## pristine Cu(111), reaction HfCl4 → HfCl3* + Cl* at a full inhibitor layer of isopropanol (bound by iPrOH → C3H7O* + ½ H2; 3.4 per nm²), less one molecule per cell,, 1.48 nm² slab cell, gas phase at 10 Pa
transition-state theory on rev-vdW-DF2//r2SCAN+rVV10 results
remark: not checked against measurements; a lower path may exist; the product can fall back, so it assumes a further step that takes 1 s; with estimated vibrations
log10 of the net rate per site in s⁻¹, ignoring competing reactions (150 °C): -6.9
log10 of the net rate per site in s⁻¹, ignoring competing reactions (250 °C): -7.9
log10 of the net rate per site in s⁻¹, ignoring competing reactions (350 °C): -8.6

## hydroxylated m-HfO2(-111) (2.3 terminal OH/nm², 2.3 bridging OH/nm²), reaction O-H* + Hf(NEtMe)4 → O-Hf(NEtMe)3* + HNEtMe (Hf(NEtMe)4 = tetrakis(ethylmethylamido)hafnium), 1.31 nm² slab cell, gas phase at 10 Pa
transition-state theory on HSE06-D3(BJ)//r2SCAN+rVV10 results
remark: r2SCAN+rVV10 missed its lab check on sticking probabilities
log10 of the net rate per site in s⁻¹, ignoring competing reactions (150 °C): 4.1
log10 of the net rate per site in s⁻¹, ignoring competing reactions (250 °C): 4.1
log10 of the net rate per site in s⁻¹, ignoring competing reactions (350 °C): 4.0
log10 of the net rate per site in s⁻¹, ignoring competing reactions (450 °C): 4.0

## pristine W(110), reaction HfCp(NMe2)3 → C11H22HfN3* + H* (by C-H scission; HfCp(NMe2)3 = (cyclopentadienyl)tris(dimethylamido)hafnium) at a full inhibitor layer of (dimethylamino)dimethyl(octyl)silane (bound by SiMe2(nOct)(NMe2) → SiC11H26N* + CH3*; 1.3 per nm²), cell footprint 1.48 nm²
rev-vdW-DF2//r2SCAN+rVV10 results
remark: not checked against measurements
reaction energy (from the separated reactants to the adsorbed products): -0.01 eV

## pristine Ru(0001), RuO4 adsorbed on a full inhibitor layer of benzenethiol (bound by PhSH → C6H5S* + ½ H2; 1.9 per nm²), less one molecule per cell,, cell footprint 1.57 nm²
r2SCAN+rVV10 results
remark: not checked against measurements
molecular adsorption energy (negative if bound): -4.61 eV

## Si(100)-(2×1), with one H on each dimer atom, reaction Si-H* + MoO2Cl2 → Si-MoO2Cl* + HCl (with one of its O inserted into a bond of the surface), 1.18 nm² cell, gas at 10 Pa
transition-state theory on HSE06-D3(BJ)//r2SCAN+rVV10 results
remark: r2SCAN+rVV10 missed its lab check on sticking probabilities; a lower, reacted state exists; a spin crossing wasn't calculated; a structure isn't fully relaxed; other bonds change too; the saddle may be that of another motion; with estimated vibrations
log10 of the net rate per site in s⁻¹, ignoring competing reactions (150 °C): -5.7
log10 of the net rate per site in s⁻¹, ignoring competing reactions (250 °C): -4.5
log10 of the net rate per site in s⁻¹, ignoring competing reactions (350 °C): -3.7
log10 of the net rate per site in s⁻¹, ignoring competing reactions (450 °C): -3.1

## hydroxylated rutile SnO2(110) carrying 4.7 terminal OH per nm² and 4.7 bridging OH per nm², reaction O-H* + Ru(EtCp)2 → O-Ru(EtCp)* + EtCpH (Ru(EtCp)2 = bis(ethylcyclopentadienyl)ruthenium) at a full inhibitor layer of (dimethylamino)trimethylsilane (bound by SiMe3(NMe2) + H* → SiC3H9* + C2H7N; 2.3 per nm²), less one molecule per cell,, 1.29 nm² slab cell, gas phase at 10 Pa
transition-state theory on HSE06-D3(BJ)//r2SCAN+rVV10 results
remark: not checked against measurements; sensitive to the slab's thickness; with estimated vibrations
Arrhenius activation energy of desorption of the gaseous product (250 °C): 1.44 eV
log10 of the rate constant of desorption of the gaseous product in s⁻¹ (250 °C): 3.4

## pristine Mo(110), reaction MoO2Cl2 → MoO2Cl* + Cl* at a full inhibitor layer of pyridine (bound by pyridine → C5H4N* + ½ H2; 4.6 per nm²), 1.54 nm² slab cell, gas phase at 10 Pa
transition-state theory on r2SCAN+rVV10 results
remark: not checked against measurements; the adsorbed precursor is ionized, so this holds only at about one per cell; with estimated vibrations
log10 of the prefactor of the reaction from the adsorbed state in s⁻¹ (400 °C): 11.5
log10 of the rate constant of the reaction from the adsorbed state in s⁻¹ (400 °C): 5.0

## a-MoO3 surface (4.1 OH nm⁻²) representing the native oxide of molybdenum, reaction Ru(EtCp)2 → C14H17Ru* + H* (by C-H scission; Ru(EtCp)2 = bis(ethylcyclopentadienyl)ruthenium) at a full inhibitor layer of butylphosphonic acid (bound by BuPO3H2 + OH* → PC4H10O3* + H2O; 3.4 per nm²), cell footprint 1.46 nm²
rev-vdW-DF2//r2SCAN+rVV10 results
remark: not checked against measurements; one patch of a glass that a learned potential made
reaction energy (from the separated reactants to the adsorbed products): 0.42 eV

## amorphous SiO2 with 4.1×10¹⁴ OH/cm², reaction O-[C5H10F3Si]* + Ru(EtCp)2 → O-Ru(EtCp)* + [C5H10F3Si]EtCp (Ru(EtCp)2 = bis(ethylcyclopentadienyl)ruthenium) at a full inhibitor layer of (dimethylamino)dimethyl(3,3,3-trifluoropropyl)silane (bound by SiMe2(C2H4CF3)(NMe2) + H* → SiC5H10F3* + C2H7N; 2.1 per nm²), 1.45 nm² slab cell, gas phase at 10 Pa
transition-state theory on r2SCAN+rVV10 results
remark: not checked against measurements; a higher saddle may lie on the way; one patch of a glass that a learned potential made; the slab has a lower form; with estimated vibrations
log10 of the prefactor of the reaction from the adsorbed state in s⁻¹ (250 °C): 11.1
log10 of the rate constant of the reaction from the adsorbed state in s⁻¹ (250 °C): -23.6

## bare TiN(100), reaction SiH3(NSi2H6) → SiH2(NSi2H6)* + H* at a full inhibitor layer of aniline (bound by aniline → C6H6N* + ½ H2; 4.5 per nm²), 1.78 nm² cell
optB88-vdW//r2SCAN+rVV10 results
remark: not checked against measurements; its electronic state is in doubt
activation barrier (from the adsorbed state): 1.97 eV

## amorphous Ta2O5 with 4.7×10¹⁴ OH/cm², reaction MoCp2H2 → MoH(C5H5)2* + H* (MoCp2H2 = bis(cyclopentadienyl)dihydridomolybdenum), cell footprint 1.27 nm²
ωB97M-V//r2SCAN+rVV10 results
remark: not checked against measurements; one patch of a glass that a learned potential made; the slab has a lower form
reaction energy (from the separated reactants to the adsorbed products): -0.42 eV

## amorphous Al2O3 with 7.2×10¹⁴ OH/cm², reaction O-H* + RuO4 → O-RuO3(OH)*, cell footprint 1.11 nm²
optB88-vdW//r2SCAN+rVV10 results
remark: not checked against measurements; one patch of a glass that a learned potential made; the slab has a lower form
reaction energy (from the separated reactants to the adsorbed products): -0.36 eV